Simulation summary

- amorphous SiO2 with 4.1 OH/nm², band of the antisymmetric C-H stretch of CH3 bonded to O (the lower in wavenumber of 2 such; one mode per cell) at the reacting site after the step O-H* + O-Hf(OMe)3* → (O)2Hf(OMe)2* + MeOH (earlier: Hf(OMe)4 monomer binds at O-H and loses OMe as MeOH), simulation cell of 1.5 nm²: r2SCAN+rVV10 (remark: not checked against measurements; one small patch, and a learned potential made the glass; the product may have lower forms) infrared intensity per cell for polarization perpendicular to the surface 24 km/mol